Simulation summary

Within DFT-r2SCAN, Li4BaBi2 (R-3m) is found to have a ΔEf of -0.83 eV atom⁻¹.